ordered PtSe1.5Te0.5 (Pm, No. 6), freestanding sheet, layer count 2 / r²SCAN+D3(BJ) (remark: doubtful) / electron affinity: 4.23 eV
RhCo (I4_1/amd, No. 141), (100)-oriented surface, 7.2 Å thick / r²SCAN / net magnetic moment: 1.56 μB/atom
ScAuGa (P-6m2, No. 187), neutral Au_Ga, 36-atom simulation cell / HSE12 (remark: doubtful) / density of states within about 0.4 eV of the Fermi level: 0.253 states/eV per atom
BaSrSI2 (P1, No. 1) / HSE06+D3 / volume: 40.6 Å³/atom
RbNaO (P4/nmm), (100) surface, 8.1 Å film / HSE / ionization energy: 2.55 eV
BeHgZn2S4 (R3m) / GGA-PBEsol / volume: 19.3 Å³/atom
FeAlGe (P4/nmm, No. 129) / HSE / density of states within about 0.4 eV of the Fermi level: 0.314 states/eV per atom
Ti6CO2 (Pnnm), neutral C vacancy, 36-atom cell, from the pure elements / SOGGA (remark: doubtful: it includes the strain energy of another functional's geometry) / formation energy: 1.98 eV
BaInGe (P3m1), (11-20) surface, 4.6 Å film / GGA-PBEsol / density of states within about 0.2 eV of the Fermi level: 1.108 states/eV per atom
Mn3Fe5 (R-3m, No. 166), (11-20)-oriented surface, 6.1 Å thick / r²SCAN (remark: doubtful: the cells may be in different spin or electronic states, so their differences needn't come from the stated change) / net magnetic moment: 2.46 μB/atom
KAgCO3 (Ibca, No. 73) / r²SCAN / formation energy: -1.44 eV/atom
Sn3TeSe8 (R-3m, No. 166) / sX-LDA (remark: doubtful: the gap is so narrow that the bands may be crossed or inverted) / calculated band gap: 0.10 eV
Cu2Si (P-62m, No. 189), neutral Cu_Si (site 1 of 2), Cu-rich limit, 27-atom supercell / GGA-PBEsol / formation energy: -0.50 eV
Sc5SiS4 (I4/m, No. 87), (110)-oriented surface, 5.8 Å thick / GGA-PBEsol / work function: 2.90 eV
Mg2La3Ga9 (C2/m, No. 12), neutral Va_La (next to 14 Ga and 2 Mg), 28-atom host supercell, chemical potentials taken from the elemental phases / GGA-PBEsol / formation energy: 2.92 eV
BaZn3Ga4 (P4/mmm), neutral Ba vacancy, 32-atom cell, from the pure elements / PET-MAD-S 1.6 (machine-learned potential) / formation energy: 3.39 eV
Nb8Co (I4/mmm, No. 139) / HSE / volume: 16.9 Å³/atom
MgAgAs-type TiPtGe, Pb_Ge, on 1 of 8 sublattice sites / SCAN+rVV10 / calculated widest gap near the Fermi level: 1.113 eV / calculated gap between filled and empty levels: 1.113 eV
LaPdSi (Fdd2) / AM05 / density of states within about 0.4 eV of the Fermi level: 0.671 states/eV per atom
ScW (P4/nmm) / SG4 / calculated band gap: 0.00 eV
Co4Cu (R-3m, No. 166), (10-11)-oriented surface, 8.5 Å thick / SevenNet-0 (machine-learned potential) / surface energy: 2.33 J/m2
ordered In0.625Ga0.375Se0.625S0.375 (P3m1, No. 156), P_S (site 1 of 3), on 1 of 9 sublattice sites / rVV10 / substitution energy: 1.37 eV
Zr3MoAl2N2 (P3m1), Hf substituting for Zr (site 1 of 3), 1 in 12 / HSE / density of states within about 0.4 eV of the Fermi level: 0.335 states/eV per atom
TiTa3Co8 (P-4m2, No. 115), Sn_Ta (next to 12 Co and 4 Ta), on 1 of 6 sublattice sites / r²SCAN+rVV10 / substitution energy: 0.39 eV
SrRhNiGa2 (I-4m2, No. 119), (100)-oriented surface, 4.1 Å thick / vdW-DF3-opt2 / work function: 3.72 eV
RuPdGa2 (Fm-3m, No. 225), Co_Ru, on 1 of 8 sublattice sites / r²SCAN / lattice constant a: 6.048 Å / mean distance from the doped site to its 8 nearest neighbours: 2.604 Å / change in volume per atom: -0.312 %
Ti2NbCN2 (I4mm, No. 107) / HSE / calculated band gap: 0.00 eV
RuCu8Al3 (P3m1) / GGA-PBEsol / density of states within about 0.4 eV of the Fermi level: 0.370 states/eV per atom / elastic constant C11: 273.6 GPa / elastic constant C12: 119.8 GPa / elastic constant C13: 90.30 GPa / elastic constant C33: 310.4 GPa / elastic constant C44: 31.84 GPa
HfTi2VN4 (P4mm, No. 99), Se_N (next to 1 Hf and 5 Ti), on 1 of 16 sublattice sites / r²SCAN / lattice constant a: 3.102 Å / lattice constant c: 8.821 Å / mean distance from the doped site to its 6 nearest neighbours: 2.456 Å / change in volume per atom: 6.681 %
Al4Zr2C5 (R-3m, No. 166), Mn_Al (site 1 of 2), on 1 of 12 sublattice sites / GGA-PBEsol / density of states within about 0.4 eV of the Fermi level: 0.117 states/eV per atom / spin polarisation near the Fermi level: 9.20 % / net spin moment of the cell: 1.999 μB / largest spin moment on one atom: 1.614 μB
BaAg3Te3 (R-3, No. 148), neutral Va_Ba, 28-atom simulation cell / r²SCAN / density of states within about 0.4 eV of the Fermi level: 0.741 states/eV per atom
ordered MoP1.5As0.5 (Cm, No. 8) / r²SCAN / formation energy: -0.49 eV/atom